Calculated properties

optB88-vdW run on AgZnIn2 in Amm2 (remark: doubtful: it includes the strain energy of another functional's geometry) finished: E_form = 0.02 eV/atom
rev-vdW-DF2 run on ordered Hf0.75Zr0.25 in Pm-3m finished: E_form = 0.02 eV/atom
GGA-PBEsol run on LiBrF6 in R-3m finished: E_form = -1.48 eV/atom
MACE-MPA-0 (machine-learned potential) run on TaAgAl in Imma finished: E_form = 0.03 eV/atom
SevenNet-0 (machine-learned potential) run on TaTiHf2N in P4/mmm finished: E_form = -0.64 eV/atom
GGA-PBEsol run on Na3Mg2BiO6 in C2/m finished: E_form = -1.88 eV/atom
MACE-MPA-0 (machine-learned potential) run on FeMnB2 in Imm2 finished: E_form = -0.21 eV/atom
RPA@r2SCAN run on TiMg2GeO6 in C2/m finished: E_form = -2.68 eV/atom
SG4 run on Zn4Pd2La3Ca in C2 finished: E_form = -0.46 eV/atom
DFT-LDA run on V2CaO6 in C2/m (remark: doubtful: it includes the strain energy of another functional's geometry) finished: E_form = -2.89 eV/atom [observed: formation enthalpy = -2329.3 kJ/mol (single crystal, 298 K)]
DFT-LDA run on GaAlS3 in R3c finished: E_form = -0.94 eV/atom
SevenNet-l3i5 (machine-learned potential) run on TaSn3C in Pm-3m finished: E_form = 1.30 eV/atom
r2SCAN+D3(BJ)-ATM run on RbKAuAs in P21/m finished: E_form = -0.62 eV/atom
DFT-LDA run on ordered Sr0.5Ca0.5I2 in Cmmm finished: E_form = -1.97 eV/atom
GGA-PBEsol run on Ni3AlBa2Ge4 in C222 finished: E_form = -0.47 eV/atom
AM05 run on LiNa2BrI2 in Cmcm (remark: doubtful: it includes the strain energy of another functional's geometry) finished: E_form = -1.37 eV/atom
HSE run on AuCaAs in P6_3mc (remark: doubtful: it includes the strain energy of another functional's geometry) finished: E_form = -0.94 eV/atom
GGA-PBEsol run on Pd3LiNaO4 in Imm2 finished: E_form = -0.92 eV/atom
optPBE-vdW run on CuPtMo2 in Pmm2 finished: E_form = -0.06 eV/atom
GGA-PBEsol run on Nb2Hf2GeSi in P4mm finished: E_form = -0.37 eV/atom
rVV10 run on CoMnS2 in P-4m2 finished: E_form = -0.59 eV/atom
r²SCAN run on Pb4SiGe3 in Pmm2 finished: E_form = 0.23 eV/atom
PET-OMat-S (machine-learned potential) run on MgNb2Ir3 in P4/mmm finished: E_form = -0.49 eV/atom
HSE run on TaTiSi2P2 in P4mm (remark: doubtful: it includes the strain energy of another functional's geometry) finished: E_form = -0.74 eV/atom
DFT-LDA run on Al3Mn2Hf2 in P6/mmm (remark: not the ground state) finished: E_form = -0.06 eV/atom
GGA-PBEsol run on Al2SiS in I-42d finished: E_form = -0.34 eV/atom
DFT-LDA run on ordered RuGe0.5Si0.5 in Fm-3m finished: E_form = -0.46 eV/atom
PET-OMat-S (machine-learned potential) run on Bi3Al2Ga3Sb2 in C2 finished: E_form = -0.01 eV/atom
r2SCAN+SOC run on Al7P5As2 in R3m (remark: doubtful: it includes the strain energy of another functional's geometry) finished: E_form = -0.71 eV/atom
rVV10 run on Tl2MgSe4 in R-3m finished: E_form = -0.44 eV/atom
PET-OMat-S (machine-learned potential) run on VZnAg2Te4 in I-4 finished: E_form = -0.19 eV/atom
MACE-MPA-0 (machine-learned potential) run on CdGa4P4Se in R3m finished: E_form = -0.42 eV/atom